Simulation summary

| Crystal | Space group | System | Functional | Remark | Defect formation energy [eV] |
|---|---|---|---|---|---|
| Mg1 Sn1 Zr2 | I4/mmm | neutral antisite Zr on the Mg sublattice (ZrMg), 36 atoms per supercell, pure elements as reference | r2SCAN meta-GGA | - | -0.08 |
| Mn1 Pt3 Sb8 | R3̄ | neutral Sb vacancy (VSb) (next to 3 Pt and 1 Sb), 24 atoms per supercell, pure elements as reference | N12 | not the ground state; doubtful: it includes the strain energy of another functional's geometry | 2.67 |
| Al2 Ga1 In3 P6 | Pm | neutral antisite Ga on the In sublattice (GaIn) (site 2 of 3), 24 atoms per supercell, pure elements as reference | WC | doubtful: it includes the strain energy of another functional's geometry | -0.34 |
| Fe1 Ga1 Mn2 | P4/mmm | neutral Ga vacancy (VGa), 32 atoms per supercell, pure elements as reference | GGA-PBEsol | - | 3.15 |
| Zr4NbZn5 | P4/mmm | neutral Zn vacancy (site 2 of 3), 40-atom cell, from the pure elements | r2SCAN+SOC | doubtful: it includes the strain energy of another functional's geometry | 1.55 |
| Ag7 Cu2 | C2/m | neutral antisite Cu on the Ag sublattice (CuAg) (site 2 of 4), in the copper-rich limit, using a cell of 36 atoms | HSE06 hybrid DFT | doubtful: it includes the strain energy of another functional's geometry | 0.24 |
| Co4 Nb1 Pt1 | F4̄3m | neutral Pt vacancy (VPt), 24 atoms per supercell, pure elements as reference | GGA-PBEsol | - | 3.26 |
| Ga1 N1 V3 | Cmcm | neutral Ga vacancy (Vac_Ga), 30 atoms per supercell, pure elements as reference | GGA-PBEsol | - | 2.78 |
| As1 La1 Ni1 Rh1 Sn1 | P4/nmm | neutral As vacancy (VAs), 30 atoms per supercell, pure elements as reference | r2SCAN meta-GGA | - | 3.66 |
| Cu2 Ru1 Sc8 | P1̄ | neutral interstitial Sc (Scᵢ), 33 atoms per supercell, pure elements as reference | PET-OMat-S (machine-learned potential) | - | 2.55 |
| TaW2S6 | Cm | neutral S vacancy (site 4 of 6), 27-atom cell, from the pure elements | r2SCAN+D3(BJ) | - | 3.54 |
| Fe2 Ni3 Pt3 | F222 | neutral antisite Ni on the Pt sublattice (NiPt) (next to 4 Fe, 4 Ni and 4 Pt), 32 atoms per supercell, pure elements as reference | r2SCAN meta-GGA | - | 0.32 |
| ordered InAs₀.₈₇₅Sb₀.₁₂₅ | R3 | neutral antisite As on the In sublattice (AsIn) (site 1 of 4), 32 atoms per supercell, pure elements as reference | MS0 | doubtful: it includes the strain energy of another functional's geometry | 0.98 |
| CsKAgSb | P21/m | neutral Sb interstitial, 32-atom cell, from the pure elements | MACE-MPA-0+D3(BJ) (machine-learned potential) | - | 1.02 |
| ordered Sn₀.₂₅Ge₀.₇₅ | C2/m | neutral Sn vacancy (VSn) (next to 4 Ge), in the tin-rich limit, using a cell of 32 atoms | GGA-PBEsol | doubtful: it relaxed to a cell whose proportions differ from the given one's by over 8% | 2.30 |
| Al1 Ga2 N3 | Cc | neutral Ga vacancy (VGa) (site 1 of 2), 36 atoms per supercell, pure elements as reference | AM05 | doubtful: it includes the strain energy of another functional's geometry | 7.67 |